Computed values

With hybrid DFT (HSE06), we obtain for rhombohedral lanthanum ferrite (No. 167) (remark: doubtful) a calculated bandgap of 1.93 eV. Calculations on SnSi3 (C2/m) with hybrid DFT (HSE06) yield a calculated bandgap of 0.59 eV. With PBEsol+D3(BJ), we obtain for Li2BaTiO4 (No. 121) a calculated bandgap of 4.55 eV. With PBEsol+DMFT, we obtain for CuO (P42/mmc) a calculated bandgap of 2.27 eV. Calculations on BeCd3Te4 (Amm2) with hybrid DFT (HSE06) yield a calculated bandgap of 1.83 eV. Calculations on B2PSb (No. 160) with DFT (r2SCAN) yield a calculated bandgap of 0.42 eV. Calculations on ScBi3As4O16 (No. 3) with HISS yield a calculated bandgap of 5.11 eV. Calculations on BaZn2AlSn (Fmm2) with hybrid DFT (HSE06) yield a calculated bandgap of 0.00 eV.